DFT results

wurtzite AlN with Sc on 16.7% of the cation sites, with the dopants filling whole columns along c, stress-free, Al40Sc8N48 cell by r2SCAN+rVV10 => mass density 3.341 g/cm^3, effective polar phonon frequency (⊥ c) 643 cm-1, effective polar phonon frequency along c 544 cm-1
amorphous HfO2 with 6.7 OH per nm², reaction OH* + BuCCH → C6H9* + H2O (BuCCH = 1-hexyne), 1.19 nm² cell, gas at 10 Pa by transition-state theory on r2SCAN+rVV10 (remark: not checked against measurements; one patch of a glass that a learned potential made) => E<sub>A</sub> (Arrhenius) for volatile product desorption at 250 °C 0.84 eV, log10 of the pre-exponential factor for product desorption in s⁻¹ at 250 °C 16.6, log10 k in s⁻¹ for the product desorption step at 250 °C 8.5
cubic BN, Zn on the B site, charge -1, atom: B with 4 N at 1.50 to 1.59 Å, 2.6 Å from the defect by HSE06 ΔSCF on r2SCAN geometries (remark: such values missed their lab check, which had only other elements) => binding-energy shift of the B 1s photoemission peak from its position in the defect-free material -0.75 eV
tetragonal (P42/nmc) Hf0.5Zr0.5O2 with Ge on 6.25% of the cation sites, clamped to the polar phase's (111) plane at +3% biaxial strain, in its own lowest orientation, one quasi-random Hf15Zr15Ge2O64 cell by HSE06 on r2SCAN+rVV10 geometries (remark: the same calculation in r2SCAN+rVV10 missed its lab check; the tetragonal cell is distorted, and is tetragonal only on average) => E − E(monoclinic film) 3.6 meV per formula unit
clean (100) surface of TiN, reaction RuCp2 → C10H9Ru* + H* (by C-H scission, on the surface's metal atoms; RuCp2 = bis(cyclopentadienyl)ruthenium), lateral cell area 1.16 nm², under 10 Pa of gas by transition-state theory on r2SCAN+rVV10 (remark: this method missed its lab check on sticking probabilities; a structure isn't fully relaxed; assumes that the H is carried off) => log10 of net reaction events per site per second at 150 °C, disregarding competing reactions -7.5, log10 of net reaction events per site per second at 250 °C, disregarding competing reactions -6.0, log10 of net reaction events per site per second at 350 °C, disregarding competing reactions -4.9, log10 of net reaction events per site per second at 450 °C, disregarding competing reactions -4.2
amorphous In-Ga mixed oxide with a molar In-to-Ga ratio of 1:5, O atom (bonded to 1 In and 2 Ga; 2.54 Å from the defect) at interstitial H (charge -1; as H on metal; nearest metals Ga at 1.6 Å, In at 2.5 Å, Ga at 3.0 Å, Ga at 3.2 Å and Ga at 3.5 Å) by r2SCAN (remark: not checked against measurements; a learned potential made the glass; usually not the lowest form at this charge; without the cell's charged background, about 0.2 eV higher per unit of positive charge; with the core hole its sign may differ) => initial-state contribution to the O 1s binding energy shift from the average over O atoms in the defect-free film -0.16 eV, initial-state O 1s core-level shift (CLS) from the same atom's binding energy in the pristine structure -0.07 eV
Co on W's site beside a vacancy of S in free-standing monolayer 2H-WS2 by r2SCAN+rVV10 (remark: not checked against measurements) => pair binding energy for neutral pair from neutral constituents (positive if bound) 1.68 eV
gas-phase reaction AlEt3(NH3) → AlEt3 + NH3 by a collision-limit estimate on PBE0-D3(BJ) (remark: not checked against measurements) => upper limit of log10 k∞ (k∞ in s⁻¹) at 200 °C 6.3, upper limit of log10 k∞ (k∞ in s⁻¹) at 300 °C 8.2, upper limit of log10 k∞ (k∞ in s⁻¹) at 400 °C 9.5
cassiterite (SnO<sub>2</sub>), Mo<sub>Sn</sub> defect, in the q = +2 charge state by PBEsol => Mo-O bond length (4 nearest O atoms) 1.92 Å, Mo–O bond-stretching stiffness for each of the 4 O atoms closest to Mo 7.5 eV/Å², d(Mo–O) for the 5th–6th nearest O atoms 1.96 Å, Mo–O stretching force constant for the 5th to 6th nearest O atoms 4.7 eV/Å²
clean Pt(111) surface versus an a-SiO<sub>2</sub> surface with 4.1 OH groups per nm², initial uptake of trichloro(cyclopentadienyl)hafnium with no inhibitor, gas-phase precursor at a pressure of 10 Pa by transition-state theory on r2SCAN+rVV10 (no better than guessing on published processes) (remark: this method missed its lab check on sticking probabilities; first steps on ideal surfaces, not a film's selectivity; one patch of a glass that a learned potential made; the slab has a lower form; this approach missed its lab check on selectivity; uptake on Pt(111) may be too high; uptake on SiO2 may be too low) => log10 of the ratio of the uptake rate on Pt(111) to that on SiO<sub>2</sub> at 150 °C 1.2, log10 of the ratio of the uptake rate on Pt(111) to that on SiO<sub>2</sub> at 250 °C 2.2, log10 of the ratio of the uptake rate on Pt(111) to that on SiO<sub>2</sub> at 350 °C 2.8
Pt (Fm-3m), interstitial C, most stable site, C next to 4 Pt, C taken from diamond by RPBE on rescaled r2SCAN geometries (remark: the same calculation in r2SCAN missed its lab check on heats of solution; run without spin, though r2SCAN would give the crystal moments) => heat of solution without zero-point correction 1.51 eV
amorphous TiO2 with 4.1 OH per nm², MoO2Cl2 adsorbed on a full inhibitor layer of 3-hexyne (bound by hexyne + H* → C6H11*; 2.7 per nm²), less one molecule per cell,, 1.46 nm² cell, gas at 10 Pa by transition-state theory on r2SCAN+rVV10 (remark: not checked against measurements; one patch of a glass that a learned potential made; with estimated vibrations) => base-10 logarithm of the equilibrium fractional coverage of the intact adsorbate at 400 °C, without reactions -5.7
wurtzite Al0.67Sc0.33N with Mg on 8.33% of the cation sites and O on 8.33% of the anion sites, stress-free, one quasi-random Al28Sc16Mg4N44O4 cell, uniform polarization reversal through the layered hexagonal structure by r2SCAN (remark: the same calculation in r2SCAN+rVV10 missed its lab check; real films switch at far lower fields) => theoretical intrinsic coercivity from the steepest slope of the polarization-reversal path, forward 11.2 MV/cm, E<sub>c</sub>,int from the path's maximum slope, backward direction 11.7 MV/cm
Ru(0001) with adsorbed CH<sub>3</sub>CH(CH<sub>3</sub>)CH(CH<sub>3</sub>)CH<sub>3</sub> by detailed balance with unit sticking on r2SCAN+rVV10//rev-vdW-DF2 (remark: the same calculation in rev-vdW-DF2 missed its lab check on binding energies) => log10(k<sub>d</sub>/s⁻¹) for desorption at 200 °C 6.5, log10(k<sub>d</sub>/s⁻¹) for desorption at 300 °C 8.1, log10(k<sub>d</sub>/s⁻¹) for desorption at 400 °C 9.2
In-substituted wurtzite GaN (16.7% cation-site substitution), (0001) growth plane, -3% biaxial strain, disorder represented by a single quasi-random Ga<sub>40</sub>In<sub>8</sub>N<sub>48</sub> supercell by r2SCAN+rVV10 => ECN(Ga) 4.0, mean bond distance of Ga to its bonded neighbours 1.924 Å, ECN(In) 4.0, mean bond distance of In to its bonded neighbours 2.092 Å, ECN(N) 3.9, mean bond distance of N to its bonded neighbours 1.942 Å
amorphous Al<sub>2</sub>O<sub>3</sub> surface bearing 7.2 OH groups per nm², reaction O-H* + MoOCl4 → O-MoOCl3* + HCl at a full inhibitor layer of bis(dimethylamino)dimethylsilane (bound by SiMe2(NMe2)2 + H* → SiC4H12N* + C2H7N; 1.8 per nm²), slab cell with a surface area of 1.11 nm² by rev-vdW-DF2//r2SCAN+rVV10 (remark: not checked against measurements; from a constrained structure, not a true saddle; one patch of a glass that a learned potential made; the products lie above the transition state; the slab has a lower form) => apparent barrier (transition state vs. separated reactants) -0.44 eV, transition-state energy difference between the inhibited and uninhibited surfaces (inhibited − uninhibited, each at its best site) 0.55 eV
first intermediate in the aqueous cleavage of the Si-Si bond of SiH2(OH)-SiH2SiH3 (a cluster model of silicon) by HF, 3 further explicit waters, etchant at 1 mol/L, associative path; at this point: adduct by B3LYP-D4/C-PCM => Si–Si(leaving group) distance 2.359 Å, new Si–F bond length 1.819 Å, entering group–reaction centre–leaving group bond angle 89 degrees
antiparallel bilayer of GaS on H-MoTe2 in AbA CbbC stacking, bottom-up stacking notation, uppercase anions, strained into a commensurate 1×1 cell by rev-vdW-DF2 with spin-orbit coupling (remark: not checked against measurements) => E<sub>v</sub>(K) vs. top-surface vacuum level -5.000 eV, contribution of layer 1 from the bottom to the valence band maximum 100 %, contribution of layer 2 from the bottom to the valence band maximum 0.00 %, conduction band edge at K with respect to the vacuum level above the slab -4.086 eV, wavefunction weight on layer 1 from the bottom at the conduction band edge E<sub>c</sub> 100 %, wavefunction weight on layer 2 from the bottom at the conduction band edge E<sub>c</sub> 0.00 %
amorphous WO<sub>3</sub> with 4.1 OH/nm² (model of the native oxide on W), reaction O-H* + MoO2Cl2 → O-MoO2Cl* + HCl at a full inhibitor layer of ethanol (bound by EtOH + OH* → C2H5O* + H2O; 3.4 per nm²), less one molecule per cell,, slab cell with a surface area of 1.46 nm² by rev-vdW-DF2//r2SCAN+rVV10 (remark: not checked against measurements; from a constrained structure, not a true saddle; one patch of a glass that a learned potential made) => apparent barrier (transition state vs. separated reactants) 0.07 eV, activation energy from the adsorbed state 0.63 eV, transition-state energy difference between the inhibited and uninhibited surfaces (inhibited − uninhibited, each at its best site) 0.18 eV
pristine Cu(111), TiBr4 adsorbed, lateral cell area 0.88 nm², under 10 Pa of gas by transition-state theory on optB88-vdW//r2SCAN+rVV10 (remark: not checked against measurements) => base-10 logarithm of the equilibrium fractional coverage of the intact adsorbate at 250 °C, without reactions -1.1
Si(100)-(2×1), with one H on each dimer atom, reaction Si-H* + SiH4 → Si-SiH3* + H2 (ligand exchange on a hydrogen-ended surface), 1.18 nm² cell by r2SCAN+rVV10 => length of the new Si-Si bond in the product 2.33 Å
monoclinic ZrO<sub>2</sub>, H<sub>i</sub> defect, total spin moment of 1 μB in the 0 charge state and 0 μB in the -1 charge state, with a metastable structure in the 0 charge state by HSE06 + one-dimensional multiphonon theory (remark: one charge is never the lowest (negative U); such values missed their lab check badly, and real capture can be far faster) => electron capture cross-section σ<sub>n</sub> at room temperature via direct multiphonon emission, defect charge q = 0 before capture 2.2e-16 cm², electron capture cross-section σ<sub>n</sub> at 150 K via direct multiphonon emission, defect charge q = 0 before capture 1.5e-16 cm², electron capture cross-section σ<sub>n</sub> at 450 K via direct multiphonon emission, defect charge q = 0 before capture 3.3e-16 cm², C<sub>n</sub> (300 K, direct multiphonon capture, defect charge q = 0 before capture) 1.5e-09 cm³/s, local Arrhenius activation energy of the electron-capture cross-section σ<sub>n</sub> at about 300 K, trap charge 0 before capture 0.02 eV
bare NiAl (110) substrate, surface Al atom (bonded to 6 Ni and 3 Al, and to Cl of the adsorbate; 0.1 Å above the adsorbate-free surface's top heavy atom; one of 4 alike) beside intact adsorbed TiCl4, at a coverage of 1.08/nm² by RPBE ΔSCF on r2SCAN+rVV10 geometries (remark: its lab check passed, but had no case like this; its calibration, in a metal, may not carry over) => binding energy of the Al 2p3/2 photoemission line (zero at the Fermi level, calibrated using one measured line) 72.87 eV
Ge, Zn<sub>i</sub> defect, spin-polarized, total moment 1 μB at charge state +1 and 0 μB at charge state 0 by HSE06 => mass-weighted atomic displacement between the relaxed +1 and 0 charge states 0.51 amu^½ Å, largest atomic displacement between the +1 and 0 charge states 0.01 Å
amorphous Ga<sub>2</sub>O<sub>3</sub> (a-Ga<sub>2</sub>O<sub>3</sub>), Ga atom (neighbours O at 1.85, 1.87, 1.95 and 1.96 Å; H at 2.00 Å; nearest metal Ga at 3.12 Å; 1.83 Å from the defect) at an O vacancy holding one H (charge 0; as H on metal; the missing O was bonded to 3 Ga; nearest metals Ga at 1.8 Å, Ga at 2.0 Å, Ga at 2.6 Å, Ga at 2.7 Å and Ga at 3.0 Å) by LAK on r2SCAN geometries (remark: not checked against measurements; a learned potential made the glass; it may ionize in a larger cell; the isotropic part lacks core polarization; this form is never the stable one in HSE06) => isotropic hyperfine coupling a<sub>iso</sub> of gallium-69 276 MHz, smallest-magnitude ⁶⁹Ga A-tensor principal value 270 MHz, intermediate-magnitude principal value of the ⁶⁹Ga hyperfine tensor 271 MHz, principal ⁶⁹Ga HFCC (largest in magnitude) 288 MHz
Si(NH<sub>2</sub>)(OH)<sub>2</sub>-OSiH<sub>3</sub>(aq), starting structure, before any attack on the bond at the dash by ωB97M-V/SMD//B3LYP-D4 => Wiberg index of the scissile Si–O bond to the leaving group 0.70, IAO net charge q(Si) of the central atom 1.91 e, intrinsic atomic orbital (IAO) charge of the departing oxygen -1.03 e, E<sub>HOMO</sub> -10.074 eV, E(LUMO) (may correspond to a diffuse state) 0.682 eV
aqueous oxidation of the Si-Si bond of SiH-Si at a corner of a ten-atom cage cut from silicon and capped with H, as on a (111) face (a cluster model of silicon) by H2O2, oxidation by a one-step mechanism, 1 mol dm⁻³ etchant, 3 explicit water molecules added by PBE0-D3(BJ)/SMD//B3LYP-D4 (remark: this method missed its lab check) => ΔG(separated reactants → reactant complex) at 25 °C 28.3 kJ/mol, Gibbs energy of the transition state relative to the separated reactants (2 Si-O bonds form, Si-Si breaks and O-O breaks, 25 °C) 118.7 kJ/mol, product-complex free energy at 25 °C, referenced to the free reactants -416.5 kJ/mol
gas-phase reaction CH3C(O)NCH2 → CH2NCO + CH3 by ωB97M(2)//PBE0-D3(BJ) => reaction enthalpy at 298 K 298.4 kJ/mol
a-InGaZnO<sub>4</sub> (low density, 4.75 g/cc), Zn atom (bonded to 4 O; 3.01 Å from the defect) at interstitial H (charge -1; as H on metal; nearest metals Zn at 1.6 Å, In at 2.5 Å, Zn at 2.7 Å, Zn at 3.0 Å and In at 3.1 Å) by HSE06 on r2SCAN geometries (remark: such values missed their lab check; a learned potential made the glass; usually not the lowest form at this charge; includes a lasting rearrangement of the glass) => ⁶⁷Zn NQCC (C_Q) 18.2 MHz
amorphous In-Ga-Zn-O (In:Ga:Zn = 2:1:1), O atom (bonded to 2 In, 1 Ga and 1 Zn at 1.86 to 2.45 Å), non-defective cell, melt-quench realization 6 by HSE06 on r2SCAN geometries (remark: such values missed their lab check; a learned potential made the glass; the sign means little, as η is near 1) => ¹⁷O quadrupole coupling constant (C_Q) -3.26 MHz
SiHOC(CH3)(CHC(CH3)(O)) adsorbed on Sc/Si-terminated ScSi(010) (axes c < a < b) by rev-vdW-DF2 (remark: the program warned about an electronic state) => Bader net charge Q<sub>ads</sub> -1.86 e, adsorption-induced work function change at a coverage of one adsorbate per 1.16 nm² 0.47 eV, upper end of the adsorbate's harmonic vibrational spectrum 3041 cm-1
MoO<sub>2</sub>Br* dissociation to MoOBr* + O* at the (110) surface of molybdenum by harmonic transition-state theory on optB88-vdW//rev-vdW-DF2 (remark: the same calculation in rev-vdW-DF2 missed its lab check on barriers; the saddle has no imaginary mode on a rigid slab; the saddle is mainly another motion than the bond's breaking) => log₁₀ of the forward rate constant k<sub>f</sub> (s⁻¹) at 200 °C 8.8, log₁₀ of the forward rate constant k<sub>f</sub> (s⁻¹) at 300 °C 9.4, log₁₀ of the forward rate constant k<sub>f</sub> (s⁻¹) at 400 °C 9.8, log10 of the reverse rate constant in s⁻¹ at 300 °C, per site at unit coverages 3.9